Computed values

r²SCAN+U gives Li2VBr4 (Cmmm) a density of 3.89 g/cm³ and an energy above competing phases of 2 meV/atom.

r²SCAN+rVV10 predicts that Li3LaI6 (Amm2) has a net magnetic moment of 0.00 μB/atom.

r²SCAN+rVV10 predicts that Cs2AgAuBr6 (I4/mmm) has a net magnetic moment of 0.00 μB/atom.

DFT-r2SCAN gives kesterite-type Ag2ZnGeS4 a density of 4.66 g/cm³, an energy above competing phases of -19 meV/atom and a cohesive energy of 3.35 eV/atom. Experimentally, Ag2ZnGeS4 (tetragonal) has a density of 4.6799 g/cm³ (calculated from X-ray cell).

PBEsol+U+V predicts that Ca2Mn3O8 (C2/m) (element: Mn) has a mean U by linear response of 7.35 eV, a mean V to the ligands by linear response of 1.19 eV and a d share of the valence-band top by PBEsol+U+V of 6 %.

r²SCANh gives Ba2La2MgTi3O12 (R-3m) a calculated band gap of 3.72 eV.

DFT-r2SCAN gives Eu2YAgSe4 (I4/mmm) a formation energy of -1.84 eV/atom.

DFT-PBEsol gives Fe2Ni6N (Fm-3m) a formation energy of 0.04 eV/atom.